Mg₈Ga₄TiO₁₆ in P1̄ | DFT-r2SCAN | net magnetic moment μ 0.00 μB per atom
Ba₇MgMn₄Fe₄O₂₄ in Cm | DFT-r2SCAN | net magnetic moment μ 0.70 μB per atom
SrMg₆In₄ in P6̄m2 | r²SCAN+rVV10 | net magnetic moment μ 0.00 μB per atom
Cu₃MnTe₄ in P4̄3m | r²SCAN+rVV10 | net magnetic moment μ 0.00 μB per atom
Ga35BSe36 in P3m1 | HSE06+D3 | net magnetic moment μ 0.00 μB per atom
Ti₇VN₈ in Fm3̄m | DFT-r2SCAN | net magnetic moment μ 0.07 μB per atom
BiSiTe₃ in P3̄1m | r²SCAN+rVV10 | net magnetic moment μ 0.00 μB per atom
RuCdIn₂ in P4₂/mnm | r²SCAN+rVV10 | net magnetic moment μ 0.15 μB per atom